Computed values

HfSSe (space group No. 156) was studied in rVV10, where its calculated minimum direct band gap equals 1.577 eV.